IGZO, primary O recoil, layered Ga/Zn-ordered structure (b < a < c), PKA bonded to 2 Ga and 2 Zn, 182-atom supercell at 0 K, recoil along [0.08 1 0.03], 40° from aiming at a bonded neighbour, passing 0.6 Å from the O atom 3.2 Å ahead; r²SCAN molecular dynamics (remark: this method missed its lab check in oxides; may be off, as a trajectory didn't conserve energy well; may depend on the k-points and the cell's size; from the kinematics of one head-on collision with a free atom); minimum H ion energy to give the threshold recoil (for any lasting damage): 73.5 eV; minimum He ion energy to give the threshold recoil (for any lasting damage): 25.6 eV; minimum B ion energy to give the threshold recoil (for any lasting damage): 17.0 eV; minimum F ion energy to give the threshold recoil (for any lasting damage): 16.5 eV; minimum Ar ion energy to give the threshold recoil (for any lasting damage): 20.1 eV; minimum As ion energy to give the threshold recoil (for any lasting damage): 28.3 eV
aluminium fluoride, primary F recoil, α-AlF3, 2 Al neighbours, 176-atom supercell at 0 K, PKA direction ≈3° from [10-10], 49° from the closest bond direction, impact parameter 0.3 Å with the F atom 5.0 Å ahead; r²SCAN molecular dynamics (remark: not checked against measurements; from the kinematics of one head-on collision with a free atom); minimum H ion energy to give the threshold recoil (for any lasting damage): 148 eV; minimum He ion energy to give the threshold recoil (for any lasting damage): 49.4 eV; minimum B ion energy to give the threshold recoil (for any lasting damage): 30.7 eV; minimum F ion energy to give the threshold recoil (for any lasting damage): 28.4 eV; minimum Ar ion energy to give the threshold recoil (for any lasting damage): 32.5 eV; minimum As ion energy to give the threshold recoil (for any lasting damage): 44.0 eV
silicon nitride, primary N recoil, β-Si3N4, 3-fold-axis site, 3-coordinated (Si), 182 atoms at 0 K, PKA driven about 3° off a bond line toward the neighbour on it, 3° from the nearest bond, 87° from [0001], 0.1 Å impact parameter on the Si atom 1.7 Å ahead; r²SCAN molecular dynamics (remark: not checked against measurements; a lower window of damage may have been missed; from the kinematics of one head-on collision with a free atom); minimum H ion energy to give the threshold recoil (for any lasting damage): 196 eV; minimum He ion energy to give the threshold recoil (for any lasting damage): 71.0 eV; minimum B ion energy to give the threshold recoil (for any lasting damage): 49.9 eV; minimum F ion energy to give the threshold recoil (for any lasting damage): 50.2 eV; minimum Ar ion energy to give the threshold recoil (for any lasting damage): 63.9 eV; minimum As ion energy to give the threshold recoil (for any lasting damage): 92.5 eV
gallium phosphide (space group F-43m), primary Ga recoil, PKA bonded to 4 P, 144-atom supercell, T = 0 K, recoil about 3° off [111] and 3° from the direction to a bonded neighbor, impact parameter 0.1 Å with the P atom 2.4 Å ahead; r²SCAN molecular dynamics (remark: not checked against measurements; from the kinematics of one head-on collision with a free atom); minimum H ion energy to give the threshold recoil (for any lasting damage): 244 eV; minimum He ion energy to give the threshold recoil (for any lasting damage): 66.7 eV; minimum B ion energy to give the threshold recoil (for any lasting damage): 29.5 eV; minimum F ion energy to give the threshold recoil (for any lasting damage): 20.4 eV; minimum Ar ion energy to give the threshold recoil (for any lasting damage): 14.8 eV; minimum As ion energy to give the threshold recoil (for any lasting damage): 13.7 eV